crystal; symmetry; system; functional; remark; calculated energy band gap [eV]
Ca2MgAsBi; Cmc2_1; -; HSE06 hybrid DFT; -; 1.42
PtPd2Ag6; C2/m; -; r2SCAN meta-GGA; -; 0.00
Rb2NiSb2; -; (100) slab, ~7 Å thick, indexed on the ordered crystal's axes, outermost Sb replaced by Bi; HSE06 hybrid DFT; -; 0.96
Y3Ni2Zn; P4/mmm; (101) facet, thickness t = 12.9 Å; HISS; -; 0.00
AuCu3Al2; I41/amd; (001) surface, 17.2 Å film; BEEF-vdW; -; 0.00
BaCa3Sr4Cd8; R3m; -; HSE06 hybrid DFT; -; 0.00
In2V2O7; C2/m; (110) facet, thickness t = 10.3 Å; vdW-DF-cx; -; 0.62
MoPd7; I4/mmm; -; HSE06 hybrid DFT; -; 0.00
Sc2CuGe2; C2/m; -; rev-vdW-DF2; -; 0.00
Au2CuAgS8; P2; -; DFT (PBEsol); doubtful: two programs disagree under PBEsol; 0.00
CdSn7O8; Pmm2; two-dimensional (2D) nanosheet, 2-layer slab; rVV10; -; 0.59
ullmannite-type IrBiS; -; -; HSE06 hybrid DFT; -; 1.47
CsRb4Br5; Immm; (010) facet, thickness t = 10.4 Å; HSE12s; -; 5.35
W4MoS7Se3; Cm; sheet, 2 layers; HSEsol+SOC; -; 1.71
HfTiN2; P6_3/mmc; (11-20) facet, thickness t = 4.6 Å; HSE06 hybrid DFT; -; 0.00
CsTiTe2; C2/c; (001) facet, thickness t = 11.8 Å; HSE06 hybrid DFT; -; 1.18